First-principles data

Compound & Space group & System & Theory & Surface energy σ [J m⁻²] \\
\hline
Ba$_3$O$_{13}$P$_4$ & P$\bar{1}$ & (2$\bar{1}$0) facet, outermost layer O, subsurface O (out of 3 O), 2 O (out of 3 O) and 3 O & r2SCAN meta-GGA & 0.55 \\
colusite Cu$_{13}$Ge$_3$MoS$_{16}$ & - & (110) facet, outermost layer a half layer of Cu$_3$GeS$_4$, subsurface Cu$_3$GeS$_4$ and Cu$_4$MoS$_4$ & r2SCAN meta-GGA & 0.65 \\
CaSn$_4$Te$_5$ & I4/mmm & (001) facet, outermost layer SnTe, subsurface SnTe and CaTe & r²SCAN+rVV10 & 0.34 \\
AlGaMn$_2$Ni$_4$ & P4/mmm & (112) facet, outermost layer AlGaMn2Ni4, subsurface AlGaMn2Ni4 & r2SCAN meta-GGA & 1.78 \\